Simulation summary

Rh7Co (I4/mmm) by r2SCAN-L (remark: doubtful: it includes the strain energy of another functional's geometry) => ΔEf 0.04 eV per atom